compound & space group & method & remark & result \\
\hline
WMo$_3$Cr$_4$ & Pmmm & r2SCAN & metallic, and in good metals electrons carry most of the heat & B/G 1.94; longitudinal elastic wave velocity (v$_l$) 6.29 km s⁻¹; v$_t$ 3.48 km s⁻¹; average sound velocity 3.87 km s⁻¹; θ$_{Debye}$ 482 K; minimum phonon thermal conductivity 1.3 W/mK \\
U$_5$Mo$_{10}$B$_{24}$ & Pmmn & r2SCAN & - & E$_{form}$ -0.58 eV per atom \\